{"compound": "MoN2Ti", "space_group": "P3m1", "system": "neutral Mo vacancy (V_Mo) (site 1 of 2), vs. pure elements, 32 atoms/cell", "method": "DFT-PBE", "E_form [eV]": 1.92}
{"compound": "BiNa6Sb", "space_group": "P-6m2", "system": "neutral Na vacancy (V_Na) (next to 1 Bi, 7 Na and 3 Sb), vs. pure elements, 24 atoms/cell", "method": "DFT-PBEsol", "E_form [eV]": 1.26}
{"compound": "Ge3Si2Sn", "space_group": "P1", "system": "neutral Ge antisite on the Sn site (Ge_Sn) (site 2 of 2), vs. pure elements, 24 atoms/cell", "method": "DFT-PBEsol", "remark": "doubtful", "E_form [eV]": -0.21}
{"compound": "AgIn2Na3", "space_group": "Fd-3m", "system": "neutral Ag vacancy (V_Ag), vs. pure elements, 24 atoms/cell", "method": "SevenNet-0 (machine-learned potential)", "E_form [eV]": 0.54}
{"compound": "Ge7Si3", "space_group": "Cm", "system": "neutral Si vacancy (site 1 of 2), 30-atom cell, Ge-rich", "method": "DFT (LDA)", "remark": "doubtful: it includes the strain energy of another functional's geometry", "E_form [eV]": 2.62}
{"compound": "BiGeSb3Te7", "space_group": "P3m1", "system": "neutral Ge self-interstitial (Ge_i), vs. pure elements, 36 atoms/cell", "method": "DFT (LDA)", "remark": "doubtful: it includes the strain energy of another functional's geometry", "E_form [eV]": 1.28}
{"compound": "As5In7P2", "space_group": "R3m", "system": "neutral As vacancy (V_As) (site 2 of 5), vs. pure elements, 42 atoms/cell", "method": "DFT (r2SCAN)", "E_form [eV]": 2.94}
{"compound": "Mo3S2Se6W", "space_group": "P3m1", "system": "neutral Se vacancy (V_Se) (site 4 of 6), vs. pure elements, 36 atoms/cell", "method": "optB86b-vdW", "remark": "doubtful: it includes the strain energy of another functional's geometry", "E_form [eV]": 2.73}
{"compound": "GeHfTe4", "space_group": "Cmc21", "system": "neutral Te vacancy (V_Te) (site 2 of 4), vs. pure elements, 36 atoms/cell", "method": "r2SCAN+rVV10", "remark": "doubtful: it includes the strain energy of another functional's geometry", "E_form [eV]": 0.48}
{"compound": "AlB2-type B2Mn", "system": "neutral B vacancy (V_B), supercell of 24 atoms, under manganese-rich conditions", "method": "DFT (r2SCAN)", "E_form [eV]": 0.89}
{"compound": "ZrTi2N3", "space_group": "P-3m1", "system": "neutral Zr vacancy, 24-atom cell, from the pure elements", "method": "DFT-PBEsol", "E_form [eV]": 3.20}
{"compound": "PtS3SeSn", "space_group": "Ima2", "system": "neutral Sn self-interstitial (Sn_i), vs. pure elements, 24 atoms/cell", "method": "PET-OMat-S (machine-learned potential)", "E_form [eV]": 0.35}